{"compound": "Al8Ti (001) surface", "space_group": "I4/mmm", "system": "5.8 Å thick layer", "method": "DFT (PBEsol)", "workfunction [eV]": 4.3}
{"compound": "Ga4Ba9 (101) surface", "space_group": "I4/m", "system": "10.4 Å thick layer", "method": "r2SCAN+SOC", "workfunction [eV]": 2.3}
{"compound": "RhSr2 (110) surface", "space_group": "Fm-3m", "system": "10.2 Å thick layer", "method": "DFT (PBEsol)", "workfunction [eV]": 2.8}
{"compound": "ZrSc2O (100) surface", "space_group": "Cmmm", "system": "9.5 Å thick layer", "method": "DFT (PBEsol)", "workfunction [eV]": 3.5}
{"compound": "NiPd2Sb6 (10-10) surface", "space_group": "P-31m", "system": "5.7 Å thick layer", "method": "DFT (r2SCAN)", "workfunction [eV]": 4.5}
{"compound": "NiWTi2 (110) surface", "space_group": "P4/mmm", "system": "4.4 Å thick layer", "method": "DFT (PBEsol)", "workfunction [eV]": 4.4}
{"compound": "InRuZrSc (110) surface", "space_group": "P4mm", "system": "4.5 Å thick layer", "method": "DFT-LDA", "workfunction [eV]": 4.1}
{"compound": "MgCa4 (001) surface", "space_group": "I4/m", "system": "10.0 Å thick layer", "method": "DFT (PBEsol)", "workfunction [eV]": 2.8}
{"compound": "D019 PtCo3 (0001) surface", "space_group": "P63/mmc", "system": "4.1 Å thick layer", "method": "r2SCAN+rVV10", "workfunction [eV]": 5.1}
{"compound": "GaCu2Ca2 (100) surface", "space_group": "C2/c", "system": "13.7 Å thick layer", "method": "HSE12s", "workfunction [eV]": 2.5}
{"compound": "Zr3TiVN5", "space_group": "Imm2", "system": "(010) surface, 8.9 Å film", "method": "hybrid DFT (HSE06)", "remark": "not the ground state", "workfunction [eV]": 2.2}
{"compound": "SnPt4 (001) surface", "space_group": "Imma", "system": "7.3 Å thick layer", "method": "DFT (PBEsol)", "workfunction [eV]": 5.0}
{"compound": "Sn6AuPd3 (11-20) surface", "space_group": "R-3m", "system": "6.6 Å thick layer", "method": "rev-vdW-DF2", "workfunction [eV]": 4.5}
{"compound": "NiMnSrAs2 (100) surface", "space_group": "I-4m2", "system": "4.0 Å thick layer", "method": "DFT (PBEsol)", "workfunction [eV]": 4.4}
{"compound": "ZnTi8 (110) surface", "space_group": "I4/mmm", "system": "12.2 Å thick layer", "method": "DFT (r2SCAN)", "workfunction [eV]": 4.0}
{"compound": "Y3MgN", "system": "(10-10)-cut slab, roughly 8 Å in thickness, a {211} face of the cubic parent, outermost yttrium substituted with lanthanum", "method": "DFT (r2SCAN)", "workfunction [eV]": 2.5}